Task: estimate the DFT (PBEsol) result for neutral antisite Mn on the Zn sublattice (Mn_{Zn}) in cubic MnZn [Pm-3m] (32-atom simulation cell).
Answer: mean outward shift of the defect site's first shell of neighbours -0.047 Å and largest shift of a host atom 0.047 Å

Q: What does DFT (PBEsol) give for a neutral In-on-Sc antisite in ScIn2GaO6 [R3] (40-atom cell)?
A: The mean outward shift of the defect site's first shell of neighbours is 0.045 Å and the largest shift of a host atom is 0.064 Å.

Q: What does DFT (PBE) give for a neutral Zn-site vacancy (V_{Zn}) (site 2 of 6) in trigonal Zn2SSe [P3m1] (36-atom simulation cell)?
A: The mean outward shift of the defect site's first shell of neighbours is 0.033 Å and the largest shift of a host atom is 0.107 Å.

Q: What does DFT (PBE) give for neutral antisite Ge on the Si sublattice (Ge_{Si}) (6-fold site) in orthorhombic Ge3Si3N8 [Imm2] (28-atom simulation cell)?
A: The mean outward shift of the defect site's first shell of neighbours is 0.068 Å and the largest shift of a host atom is 0.083 Å.

Q: What does DFT (PBEsol) give for neutral antisite Co on the Ir sublattice (Co_{Ir}) in trigonal IrCo2 [P-3m1] (27-atom simulation cell) (remark: not the ground state)?
A: The mean outward shift of the defect site's first shell of neighbours is -0.029 Å and the largest shift of a host atom is 0.036 Å.

Task: estimate the DFT (PBEsol) result for a neutral Ge-site vacancy (V_{Ge}) (next to 1 Ge and 3 Sn) in hexagonal SnGe3 [P63mc] (32-atom simulation cell).
Answer: mean outward shift of the defect site's first shell of neighbours -0.403 Å and largest shift of a host atom 0.405 Å

Q: What does DFT (PBE) give for neutral antisite Si on the Ni sublattice (Si_{Ni}) in MgZn2-type W2Ni3Si (36-atom simulation cell)?
A: The mean outward shift of the defect site's first shell of neighbours is 0.005 Å and the largest shift of a host atom is 0.090 Å.

Task: estimate the DFT (PBEsol) result for a neutral O-site vacancy (V_{O}) (next to 1 Cd and 3 Zn) in hexagonal CdZn2O3 [P63mc] (36-atom simulation cell).
Answer: mean outward shift of the defect site's first shell of neighbours -0.159 Å and largest shift of a host atom 0.479 Å

Q: What does DFT (PBEsol) give for a neutral Mg-on-Zn antisite (site 1 of 2) in Mg2Zn3O5 [I-4m2] (50-atom cell)?
A: The mean outward shift of the defect site's first shell of neighbours is -0.009 Å and the largest shift of a host atom is 0.023 Å.

Task: estimate the DFT (PBE) result for a neutral In vacancy in InAlSe3 [R3c] (30-atom cell).
Answer: mean outward shift of the defect site's first shell of neighbours -0.100 Å and largest shift of a host atom 0.168 Å

Q: What does DFT (PBEsol) give for a neutral C-site vacancy (V_{C}) (site 2 of 2) in 4H-germanium carbide (biaxially strained by -2% in the (0001) plane, cell of 32 atoms)?
A: The mean outward shift of the defect site's first shell of neighbours is -0.037 Å and the largest shift of a host atom is 0.068 Å.

Task: estimate the DFT (PBEsol) result for neutral antisite P on the As sublattice (P_{As}) in orthorhombic Ga2AlPAs2 [Imm2] (30-atom simulation cell).
Answer: mean outward shift of the defect site's first shell of neighbours -0.067 Å and largest shift of a host atom 0.068 Å

Q: What does DFT (PBE) give for a neutral N-site vacancy (V_{N}) (site 6 of 8) in monoclinic In2GaAlN4 [Cm] (32-atom simulation cell)?
A: The mean outward shift of the defect site's first shell of neighbours is 0.061 Å and the largest shift of a host atom is 0.398 Å.

Task: estimate the DFT (PBEsol) result for neutral antisite Sn on the Ge sublattice (Sn_{Ge}) (site 3 of 7) in trigonal SnGe7 [P3m1] (32-atom simulation cell).
Answer: mean outward shift of the defect site's first shell of neighbours 0.108 Å and largest shift of a host atom 0.139 Å

Q: What does DFT (PBEsol) give for neutral antisite Zn on the Ga sublattice (Zn_{Ga}) in rhombohedral InGaZnO4 (IGZO) [R3m] (28-atom simulation cell)?
A: The mean outward shift of the defect site's first shell of neighbours is 0.061 Å and the largest shift of a host atom is 0.095 Å.

Q: What does DFT (PBEsol) give for a neutral N vacancy (next to 4 In, 1 Sc and 1 Y) in YScInN3 [I4mm] (30-atom cell)?
A: The mean outward shift of the defect site's first shell of neighbours is 0.007 Å and the largest shift of a host atom is 0.095 Å.

Q: What does PBE+D3(BJ) give for a neutral Te-site vacancy (V_{Te}) (site 1 of 3) in trigonal Ga8Te3Se3S2 [P3m1] (48-atom simulation cell)?
A: The mean outward shift of the defect site's first shell of neighbours is -0.547 Å and the largest shift of a host atom is 0.557 Å.

Q: What does DFT (PBE) give for a neutral B vacancy (next to 3 As and 1 Sb) in B2AsSb [R3m] (28-atom cell)?
A: The mean outward shift of the defect site's first shell of neighbours is -0.006 Å and the largest shift of a host atom is 0.206 Å.

Task: estimate the DFT (PBEsol) result for a neutral N-site vacancy (V_{N}) (site 1 of 7) in triclinic Hf7ZrCN7 [P1] (32-atom simulation cell).
Answer: mean outward shift of the defect site's first shell of neighbours 0.037 Å and largest shift of a host atom 0.078 Å

Q: What does DFT (PBEsol) give for neutral antisite Mg on the Cd sublattice (Mg_{Cd}) (site 2 of 2) in rhombohedral MgCd2ZnO4 [R3m] (32-atom simulation cell)?
A: The mean outward shift of the defect site's first shell of neighbours is -0.178 Å and the largest shift of a host atom is 0.225 Å.

Q: What does DFT (PBE) give for neutral antisite Y on the Al sublattice (Y_{Al}) in trigonal YAl2N3 [P-3m1] (24-atom simulation cell)?
A: The mean outward shift of the defect site's first shell of neighbours is 0.128 Å and the largest shift of a host atom is 0.158 Å.

Q: What does PBE+D3(BJ) give for a neutral Bi-site vacancy (V_{Bi}) (next to 6 Se) in laitakarite (Bi4Se3) (28-atom simulation cell)?
A: The mean outward shift of the defect site's first shell of neighbours is 0.052 Å and the largest shift of a host atom is 0.305 Å.

Task: estimate the r2SCAN meta-GGA result for neutral antisite S on the Sn sublattice (S_{Sn}) (6-fold site) in rhombohedral Sn2SO3 [R-3m] (24-atom simulation cell).
Answer: mean outward shift of the defect site's first shell of neighbours 0.004 Å and largest shift of a host atom 0.515 Å

Task: estimate the DFT (PBE) result for a neutral Au vacancy (2-fold site) in CsAuBr3 perovskite [I4/mmm] (30-atom cell).
Answer: mean outward shift of the defect site's first shell of neighbours 0.430 Å and largest shift of a host atom 0.430 Å

Task: estimate the DFT (PBE) result for a neutral O-site vacancy (V_{O}) (site 8 of 8) in triclinic SiO2 (silica) [P1] (24-atom simulation cell).
Answer: mean outward shift of the defect site's first shell of neighbours -0.153 Å and largest shift of a host atom 0.270 Å

Task: estimate the PBE+D3(BJ) result for a neutral S-on-Se antisite (site 2 of 3) in Sn2SSe3 [P-1] (24-atom cell).
Answer: mean outward shift of the defect site's first shell of neighbours -0.021 Å and largest shift of a host atom 0.040 Å

Q: What does DFT-LDA give for neutral antisite W on the Ta sublattice (W_{Ta}) in orthorhombic Ta2W2CN3 [Cmm2] (32-atom simulation cell)?
A: The mean outward shift of the defect site's first shell of neighbours is -0.015 Å and the largest shift of a host atom is 0.022 Å.

Task: estimate the DFT (PBE) result for a neutral Zn-site vacancy (V_{Zn}) (next to 3 S and 1 Se) in hexagonal Zn3SSe2 [P63mc] (36-atom simulation cell).
Answer: mean outward shift of the defect site's first shell of neighbours 0.014 Å and largest shift of a host atom 0.166 Å

Q: What does r2SCAN meta-GGA give for a neutral Li vacancy (next to 8 Li) in Li3Pb [Fm-3m] (32-atom cell)?
A: The mean outward shift of the defect site's first shell of neighbours is -0.139 Å and the largest shift of a host atom is 0.139 Å.

Q: What does DFT (PBE) give for a neutral Se vacancy in zinc-blende CdSe [F-43m] (32-atom cell)?
A: The mean outward shift of the defect site's first shell of neighbours is -0.126 Å and the largest shift of a host atom is 0.762 Å.

Task: estimate the DFT (PBE) result for a neutral Zn vacancy in ZnO [Immm] (under -1% of biaxial strain in the (110) plane, 32-atom cell).
Answer: mean outward shift of the defect site's first shell of neighbours 0.153 Å and largest shift of a host atom 0.156 Å

Q: What does PBE+D3(BJ) give for a neutral W-site vacancy (V_{W}) in hexagonal WMoO4 [P-6m2] (24-atom simulation cell)?
A: The mean outward shift of the defect site's first shell of neighbours is 0.069 Å and the largest shift of a host atom is 0.119 Å.